Computed values

[DFT-r2SCAN] Ag2 Be1 Ge1 S4 (I-4): bulk elastic modulus = 71 GPa
[r²SCAN+rVV10] Ag1 Cu1 Sn1 Te3 (P21/m): bulk elastic modulus = 41 GPa
[DFT-r2SCAN] Cu1 Ga1 Ir1 Mg1 (F-43m): bulk elastic modulus = 151 GPa
[r²SCAN+rVV10] C14H28Co3N6O20P4 (P-1): bulk elastic modulus = 28 GPa
[DFT-r2SCAN] Co1 Ru1 Sn4 (I422): bulk elastic modulus = 113 GPa
[DFT-r2SCAN] SrY2O4 (Cmcm): bulk elastic modulus = 128 GPa
[DFT-r2SCAN] Ge2 Pd3 Sr2 (C2/m): bulk elastic modulus = 65 GPa
[DFT-r2SCAN] Ag1 Pd4 Pt1 (Fddd): bulk elastic modulus = 181 GPa